Computed values

Crystal; Space group; Method; Optical dielectric constant (real part, 633 nm); Imaginary part of the dielectric function at 633 nm
TbNb₆Sn₆; P6/mmm; DFT (r2SCAN); 2.0; 20
VWMo14; Cmmm; DFT (r2SCAN); 0.01; 31
Ca₃Co₄Si₄; I4̄3m; DFT (r2SCAN); 4.6; 14
BaSrPd₂As₄; Amm2; DFT (r2SCAN); -3.0; 9.4
Sc₄NiBi₂; I4/mcm; DFT (r2SCAN); 3.6; 14
Sr₄Au₃Ge; Pmm2; DFT (r2SCAN); -2.4; 10
ErMnNi₄; F4̄3m; DFT (r2SCAN); -13; 23
HfTaAl6; P4/mmm; DFT (r2SCAN); 17; 25
CaAu2Ga; P63/mmc; DFT (r2SCAN); -12; 7.1
La₂Mg₂Zn₁₅; R3̄m; DFT (r2SCAN); -11; 36
Sc₃MgAl₁₂; P4/mmm; DFT (r2SCAN); 1.8; 44
Rb₃Sn₄Br₁₂; Im3̄; r2SCAN+rVV10; 5.2; 0.16
La₂MgBi₅; Cmmm; r2SCAN+rVV10; -5.9; 22
ZrNiAl4; Cmcm; DFT (r2SCAN); 6.9; 27
LaCu2GeP; P4/nmm; DFT (r2SCAN); 8.2; 17
PdPt₂Be₃; P3̄m1; DFT (r2SCAN); -5.0; 13
Ti₄MoIr₅; P4/mmm; DFT (r2SCAN); 16; 33
CaSc₂Ga₃; P4/mmm; DFT (r2SCAN); 1.2; 23
Sc₂SbN; P4/nmm; DFT (r2SCAN); 9.4; 11
Pd₃Ga₂Al₈; Cmmm; DFT (r2SCAN); 7.3; 35
CaLa₂Ag₃; P4/mmm; DFT (r2SCAN); -4.9; 10
Hf₂IrAl₃; P6₃/mmc; DFT (r2SCAN); 2.2; 21
Ho₃Ir₃Ga₈; Immm; DFT (r2SCAN); 6.7; 20
Lu₇Pd₂Te₂; Imm2; DFT (r2SCAN); -1.0; 14